DFT results

According to TASK, an O vacancy with 2 N in place of 2 O beside it near the interface of amorphous SiO2 on amorphous InGaZnO4 (6.4 Å into the amorphous InGaZnO4 from interface 1) (remark: one site in one model; the defect moves or rebonds away from this site; a nearby site is lower; a lower state of another sort isn't counted; includes a wider rearrangement of the stack; an unsure charge correction; the same calculation in HSE06 missed its lab check) has a (+6/0) charge transition level above the a-InGaZnO4 VBM of 1.18 eV and a (+5/0) charge transition level above the a-InGaZnO4 VBM of 1.13 eV.
According to hybrid DFT (HSE06), C on O's site near the interface of amorphous HfO2 on amorphous InGaZnO4 (0.9 Å into the amorphous InGaZnO4 from interface 1) (remark: one site in one model; the glass itself may hold the carrier; includes a wider rearrangement of the stack; its depth differs with its charge; this method missed its lab check) has a (+6/+4) charge transition level above the a-InGaZnO4 VBM of 1.70 eV.